Q: What does r²SCAN give for Heusler ZrPd2Al (Fm-3m) (biaxial ε_∥ = +3%, (001) plane)?
A: The wavenumber of the lowest-lying optical phonon at the Brillouin zone centre (negative if imaginary) is 55.70 1/cm.

Task: estimate the DD-r2SCANH result for Br2 I3 In1 K4 (C2/m) (+1% uniaxial deformation along [010]).
Answer: calculated band-gap energy 4.66 eV